wurtzite GaN [P63mc], Ca on Ga's site next to P on N's site, charge +1 by r2SCAN (remark: such values missed their lab check, which had only other elements) => initial-state Ga 2p BE shift vs. pristine bulk (one atom, 2.4 Å from defect center) 1.29 eV, Ga 2p binding-energy shift from the defect-free crystal in the initial-state approximation (average of 2 atoms 2.5 Å from the defect center) 0.72 eV, initial-state Ga 2p BE shift vs. pristine bulk (one atom, 3.5 Å from defect center) 0.16 eV, Ga 2p binding-energy shift from the defect-free crystal in the initial-state approximation (average of 2 atoms 4.1 Å from the defect center) 0.56 eV, initial-state Ga 2p BE shift vs. pristine bulk (one atom, 5.3 Å from defect center) 1.35 eV